DFT results

non-crystalline In–Ga–Zn oxide with [In]:[Ga]:[Zn] = 5:1:3, O atom (bonded to 2 In and 1 Zn at 1.86 to 2.07 Å), defect-free, quenched sample 4 by LAK on r²SCAN geometries (remark: such values missed their lab check; a learned potential made the glass) -> ¹⁷O quadrupolar coupling constant C_Q 3.66 MHz
dissociation of [In(NH3)3(H2O)3]³⁺ into [In(NH3)3(OH)(H2O)2]²⁺ and H⁺ in water by DLPNO-CCSD(T)/CBS//B3LYP-D4 plus ωB97M-V/SMD solvation with no outer waters and a literature proton hydration energy (remark: the same calculation in ωB97M-V/SMD missed its lab check; the method's mean absolute error on like measurements is 4.4 log units) -> acidity constant pK_a at 25 °C 2.5
[Si(C2H3O2)2(OH)2] dissolved in water, tetrahedral, singlet, ligand bound by 2 carboxyl O; ligand, in any protonation state: acetate by ωB97M-V/SMD//B3LYP-D4 with no outer waters -> HOMO level -10.902 eV, lowest unoccupied MO energy (orbital may be spatially diffuse) 0.703 eV, continuum solvation free energy ΔG_solv -49.2 kJ/mol, electric dipole moment 2.50 D
an extra Cu atom in amorphous Na2Si2O5, charge +2, Fermi level at mid-gap, mean over cells' lowest sites by r²SCAN+rVV10 on r²SCAN geometries (remark: not checked against measurements; a learned potential made the glass) -> solution energy referenced to bulk Cu 2.02 eV, solution energy (atomic Cu reference) -2.11 eV
reaction Ru(CH2CHCHCH2)(PhEt)* → Ru(CH2CHCHCH)(PhEt)* + H* on Ru(0001) precovered with 3.8 NH per nm², 1.59 nm² cell, PhEt: ethylbenzene by harmonic transition-state theory on r²SCAN+rVV10//rev-vdW-DF2 (remark: the same calculation in rev-vdW-DF2 missed its lab check on clean surfaces' barriers; may be too fast, as any rise to the separated fragments isn't counted) -> lg(k_fwd/s⁻¹) at 200 °C 11.3, lg(k_fwd/s⁻¹) at 300 °C 11.6, lg(k_fwd/s⁻¹) at 400 °C 11.8, log10 of the reactive sticking coefficient at 300 °C, neglecting site blocking by the layer 0.0
non-crystalline In–Ga–Zn oxide with [In]:[Ga]:[Zn] = 2:1:2, O atom (bonded to 1 In, 1 Ga and 1 Zn; 2.18 Å from the defect) at interstitial H (charge +1; as a hydroxyl; nearest metals Ga at 2.3 Å, Zn at 2.4 Å, Ga at 2.5 Å, Ga at 2.9 Å and In at 3.3 Å) by HSE06 on r²SCAN geometries (remark: such values missed their lab check; a learned potential made the glass; includes a lasting rearrangement of the glass) -> ¹⁷O quadrupolar coupling constant C_Q 5.31 MHz
an O vacancy holding one H in amorphous In-Ga-Zn oxide (In:Ga:Zn = 3:1:2), charge +1, with H bonded to In at 1.95 Å, In at 2.14 Å, In at 2.43 Å, and 2.59 Å from the nearest O by r²SCAN (remark: a learned potential made the glass; this method's wavenumbers just missed their lab check) -> highest harmonic vibrational frequency of H 1199 1/cm, H Bader charge -0.50 e
amorphous Si3N4 with surface densities of 4.3 NH2 and 4.3 NH per nm², reaction [C2H3O2]* + MoCl5 → Cl* + [C2H3O2]MoCl4 at a full inhibitor layer of acetic acid (bound by AcOH + NH2* → C2H3O2* + NH3; 4.3 per nm²), 1.16 nm² cell by rev-vdW-DF2//r²SCAN+rVV10 (remark: not checked against measurements; its edge-sharing tetrahedra may be unusually reactive; one patch of a glass that a learned potential made; the slab has a lower form) -> adsorbed-product state energy with respect to the isolated reactants -0.29 eV, reaction energy including product desorption, relative to the separated reactants -0.04 eV